Simulation summary

## trigonal In4Se3S (P3m1)
PBE+D3(BJ) results
conduction-band effective mass: 0.09 m0

## monoclinic Sc4In3YN8 (Pm), +1.6% biaxial strain in the (001) plane
revTPSS results
conduction-band effective mass: 0.40 m0

## rhombohedral Na2TaNbO6 (R3)
GGA-PBE results
remark: doubtful
conduction-band effective mass: 0.73 m0

## TiO2-II, +1.5% biaxial strain in the (010) plane
GGA-PBE results
remark: doubtful
conduction-band effective mass: 1.94 m0
lab value: unstrained TiO2 (anatase, I41/amd): electron mass = 1 m_e (smallest effective mass, slightly oxygen-deficient)

## beta-quartz GeO2
TPSS results
conduction-band effective mass: 0.38 m0

## Mo2S3Se (P3m1), -3% uniaxial strain along [0001]
vdW-DF-cx results
conduction-band effective mass: 0.58 m0

## trigonal HfSi3O8 (P3)
GGA-PBEsol results
conduction-band effective mass: 0.62 m0

## tetragonal K2La2Ti3O10 (I4/mmm), +0.8% biaxial strain in the (110) plane
GGA-PBE results
conduction-band effective mass: 0.64 m0